First-principles data

| Crystal | Space group | System | Functional | Remark | Result |
|---|---|---|---|---|---|
| L12 Fe3Ge(111) surface | - | thickness t = 8.3 Å | GGA-PBEsol | - | magnetic moment per atom 1.7 μB/atom |
| TiCu3LiTe4 | No. 215 | point defect Mn_Li, 1 in every 4 substituted | BEEF-vdW | - | net magnetic moment of the simulation cell (spin only) 3.999 μ_B; largest on-site spin moment 3.865 μ_B |
| EuVO4 | I41/a | - | GGA-PBEsol | - | unit-cell parameter a 5.075 Å; unit cell dimension c 11.34 Å; density 6.073 g/cm^3; ⟨d_NN⟩ 1.835 Å; min. internuclear distance 1.722 Å |
| Sb2Se2Te | R-3m | Li substituting for Sb, 1 in 26 | HSE06 hybrid DFT | doubtful: the k-mesh, or the interpolation on it, may be too coarse | calculated widest band gap in the vicinity of the Fermi level 0.735 eV |
| Ga3Co2Mn | No. 123 | - | r2SCAN meta-GGA | - | enthalpy of formation -0.2 eV per atom |
| AuRb4Br3 | No. 65 | point defect O_i^{0}, calculated in a cell of 32 atoms | HSE06 hybrid DFT | - | displacement d_max of the most displaced host atom 1.410 Å |
| La2Pd3RuGe4 | P-4m2 | neutral La vacancy, 30-atom cell | optB88-vdW | - | electronic DOS in a window of about ±0.4 eV centered on the Fermi energy 0.494 states/eV per atom |
| Ti2IrRh9 | P4/mmm | neutral Ti-on-Ir antisite, 48-atom cell | HSE06 hybrid DFT | - | electronic DOS in a window of about ±0.4 eV centered on the Fermi energy 0.541 states/eV per atom |